{"compound": "luzonite Ga3AlAs4", "system": "phosphorus dopant on a gallium site, alloy with an ordered atomic arrangement", "method": "DD-RSH-CAM", "luminescence band width at 300 K for capture of a hole by the defect with charge 0 [eV]": 0.22}
{"compound": "single H adatom on the Mo(100) surface", "method": "transition-state theory on PBEsol", "remark": "the same calculation in r2SCAN+rVV10 missed its lab check on barriers; the search for paths was incomplete; a saddle lies slightly off the traced path; the prefactor is assumed, and may be tenfold off", "site-to-site jump frequency per path along the second-easiest direction at 25 °C [s⁻¹]": 2.2e+09, "site-to-site jump frequency per path along the second-easiest direction at 100 °C [s⁻¹]": 1.4e+10, "site-to-site jump frequency per path along the second-easiest direction at 250 °C [s⁻¹]": 1.2e+11, "site-to-site jump frequency per path along the second-easiest direction at 400 °C [s⁻¹]": 4.2e+11}